MgO(100) with a Fe(100) overlayer; r2SCAN+rVV10; minimum atom–atom distance between film and substrate: 2.10 angstrom; interface dipole Δ: 1.88 eV
Fm-3m NbN(100) on I4/mmm SnF4(001); r2SCAN+rVV10; minimum atom–atom distance between film and substrate: 1.92 angstrom; interface dipole Δ: -4.04 eV
ZrSe3(001) with a PtSi(101) overlayer; r2SCAN+rVV10; minimum atom–atom distance between film and substrate: 2.42 angstrom; interface dipole Δ: 0.149 eV
trigonal SiO2(10-10) with a Ba3SiO5(001) overlayer, fit 2; r2SCAN+rVV10; minimum atom–atom distance between film and substrate: 1.57 angstrom